Calculated properties

According to r2SCAN+rVV10, a C atom (in C5MoO5; bonded to O and Mo, and to Pt of the surface; one of 3 alike) of reacted Mo(CO)6 (split into C5MoO5 (on Pt) and CO (on Pt)) on adsorbate-free Pt (111) facet (coverage 0.94 per nm²) (remark: other products may be lower) has a d_C-O of 1.16 Å, a d_C-Mo of 1.99 Å, a C–Pt(surf) bond length of 2.35 Å and a height above the topmost non-hydrogen atom of the adsorbate-free surface of 2.4 Å.
At the r2SCAN+rVV10 level, a C atom (in CO; bonded to O, and to Ir of the surface) of the adsorbed product of the step Ni(CO)4 → Ni(CO)3* + CO* on bare Ir(111) (coverage 0.98 per nm²) (remark: the product may have lower forms) shows a d_C-O of 1.15 Å, a C–Ir(surf) bond length of 1.84 Å and a height above the topmost non-hydrogen atom of the adsorbate-free surface of 2.0 Å.
According to r2SCAN+rVV10, a C atom (bonded to O and 2 C, and to O of the surface) of intact adsorbed acetylacetone (enol) on hydroxylated (0001) surface of wurtzite ZnO with 5.6 bridging OH groups per nm² (coverage 0.92 per nm²) (remark: the slab has an unscreened polarization field; at best metastable, as a reacted form is lower; a bond of the surface opens) has a d_C-O of 1.49 Å, a min. C-C bond distance of 1.53 Å, a C-C bond length (max) of 1.54 Å, a C–O(surf) bond length of 1.36 Å and a height above the topmost non-hydrogen atom of the adsorbate-free surface of 1.2 Å.
At the r2SCAN+rVV10 level, a C atom (bonded to O and 2 Co, and to N of the surface) of intact adsorbed dicobalt hexacarbonyl tert-butylacetylene on clean β-Si<sub>3</sub>N<sub>4</sub>(0001) slab (coverage 0.67 per nm²) (remark: the surface is metastable, as it has a lower form; partly dissociated, with a bond stretched by over 18%; at best metastable, as a reacted form is lower; a bond of the surface opens) shows a d_C-O of 1.33 Å, a min. C-Co bond distance of 1.88 Å, a largest bond length d(C–Co) of 2.31 Å, a C–N(surf) bond length of 1.41 Å and a height above the topmost non-hydrogen atom of the adsorbate-free surface of 0.7 Å.
At the r2SCAN+rVV10 level, a C atom (bonded to O and W, and to O of the surface) of intact adsorbed W(CO)6 on bare monoclinic ZrO2(-111) (coverage 0.75 per nm²) shows a d_C-O of 1.27 Å, a d_C-W of 2.22 Å, a C–O(surf) bond length of 1.32 Å and a height above the topmost non-hydrogen atom of the adsorbate-free surface of 1.2 Å.
According to r2SCAN+rVV10, a C atom (in C5H7O2; bonded to O and 2 C; one of 2 alike) of reacted acetylacetone (enol) (split into C5H7O2 (on In) and H (on O)) on hydroxylated bixbyite In2O3(111), with 3.4 bridging OH per nm² (coverage 0.56 per nm²) (remark: other products may be lower) has a d_C-O of 1.28 Å, a min. C-C bond distance of 1.40 Å, a C-C bond length (max) of 1.50 Å and a height above the topmost non-hydrogen atom of the adsorbate-free surface of 1.5 Å.
According to RPBE at r2SCAN's lattice, a Sr atom occupying a Hf lattice site paired with a C atom occupying an O lattice site (Sr<sub>Hf</sub>–C<sub>O</sub>) in HZO (space group Pc, no. 7) (polar orthorhombic phase, Hf and Zr in alternate (001) planes, charge -2, at a 4-fold site of O, C1 symmetry) has a length of the defect's C-O bond of 1.565 Å.
According to HSE06 at r2SCAN's lattice, a Si atom occupying a Hf lattice site paired with a C atom occupying an O lattice site (Si<sub>Hf</sub>–C<sub>O</sub>) in hafnia (space group Pca2<sub>1</sub>, no. 29) (charge +2, at a 4-fold site of O, C1 symmetry) (remark: the structure may be metastable in r2SCAN) has a shortest defect bond length d_C-O from a single-k-point calculation in the 96-site supercell of 1.451 Å and a mean Si–O distance over 3 neighbors of the defect Si atom in a 96-site cell with one k-point of 1.670 Å.
At the r2SCAN+rVV10 level, a C atom (bonded to O and Mo; one of 3 alike) of intact adsorbed Mo(CO)6 on adsorbate-free Pd (111) facet (coverage 0.95 per nm²) (remark: at best metastable, as a reacted form is lower) shows a d_C-O of 1.14 Å, a d_C-Mo of 2.00 Å and a height above the topmost non-hydrogen atom of the adsorbate-free surface of 3.7 Å.
At the r2SCAN+rVV10 level, a C atom (in CO; bonded to O, and to 3 Co of the surface; one of 2 alike) of the adsorbed product of the step W(CO)5* → W(CO)4* + CO* (earlier: W(CO)6 dissociates at its bond to CO) on adsorbate-free Co (0001) facet (coverage 1.19 per nm²) (remark: the product may have lower forms) shows a d_C-O of 1.18 Å, a minimum C–Co bond distance to the substrate of 1.85 Å, a longest adsorbate–surface C–Co bond of 2.10 Å and a height above the topmost non-hydrogen atom of the adsorbate-free surface of 1.5 Å.
According to r2SCAN+rVV10, a C atom (bonded to O and Cr; one of 3 alike) of intact adsorbed Cr(CO)6 on adsorbate-free Mo (110) facet (coverage 0.89 per nm²) has a d_C-O of 1.14 Å, a d_C-Cr of 1.89 Å and a height above the topmost non-hydrogen atom of the adsorbate-free surface of 3.5 Å.